{"compound": "tetragonal Ca1 Co1 P2 Rh1", "space_group": "#119", "method": "r²SCAN", "ΔH_f [eV/atom]": -0.94}